Q: What does HISS give for a complex of one oxygen vacancy and 2 hydrogen atoms near the interface of amorphous Al2O3 with the β-Ga2O3(-201) substrate (3.3 Å from interface 1 on the β-Ga2O3 side) (remark: one site in one model; one charge is only metastable; includes a wider rearrangement of the stack; its depth differs with its charge; the same calculation in HSE06 missed its lab check)?
A: The thermodynamic transition level ε(+2/+1) relative to the β-Ga2O3 VBM is 6.29 eV.